First-principles data

With SevenNet-l3i5 (machine-learned potential), we obtain for Pd4Au3In2 (space group C2/m) a bulk modulus of 134 GPa.
With DFT-r2SCAN, we obtain for orthorhombic La8Sb2SeS5 (space group Fmmm, orthorhombic) a density of electronic states g(E) within roughly 0.4 eV on either side of the Fermi level of 0.521 states/eV per atom and an excess enthalpy over a mechanical mixture of Pmmm La4SbSe3 and Pmmm La4SbS3 of 9.213 meV atom⁻¹.
Calculations on Te substituting for S (next to 2 Hf and 1 Zr) in a sheet of Hf3ZrS8 (1 in 24) with N12-SX yield a VBM depth below vacuum of 6.67 eV.
With DFT-HSE06, we obtain for a (110)-oriented surface of tetragonal Zr5MoRh4 (space group P4/mmm, tetragonal) (4.7 Å film) a calculated band gap Eg of 0.00 eV.